Formula; Space group; Theory; Calculated electronic band gap [eV]
InTlK2Br4; #10; HSE06; 3.54
MgScON; P4/mmm; HSE06; 2.01
SnNi3Sb5; #10; r2SCAN; 0.00
PuPa2Ba3N6; #12; r2SCAN; 0.00
K3TcO3; Cmcm; HSE06; 3.15
C8H10FNO4; #5; HSE06; 6.16
TaZr2La3N6; #12; HSE06; 0.00
Mn2Na3SbS6; #12; HSE06; 1.19
Mo4SrBa3O16; #1; HSE06; 5.49
K2SrNpS4; P2/m; HSE06; 2.29
AuAg3Hf2; #99; r2SCAN; 0.00
CdC2O2N2H6I2; P-1; HSE06; 4.03
CaRbIBr2; #99; r²SCAN+rVV10; 4.58
K4Br2ClF; #74; r²SCAN+rVV10; 4.74
Al2H3P3O9; #176; HSE06; 8.33
Au4PtBa8; #166; r2SCAN; 0.00
Pa6PS5; C2/m; HSE06; 0.00
RbKMnF4; I4mm; HSE06; 4.89
Ti6GeBi2; P-62m; r2SCAN; 0.00
Cs2FeCrC6N6; #225; HSE06; 1.76
C6H4Br2ClN; P21/c; HSE06; 4.09
Ge2SiF8; #12; HSE06; 6.13
UNa2GeO6; #84; HSE06; 4.43
Sn3Pt2La3; #63; r2SCAN; 0.00
InCa2F7; #14; HSE06; 7.57
AuCs2BrF8; #71; HSE06; 4.25
Ca2Cs3I7; #139; HSE06; 4.74
cubic double perovskite AlSr2SbO6; -; GW (G₀W₀@r²SCAN); 5.06
HgTeI; #12; HSE06; 1.31
AmTiSbO6; P312; HSE06; 3.09
RuZnSr2O6; #87; HSE06; 0.48
CaHfO3; I4/mcm; r2SCAN; 4.72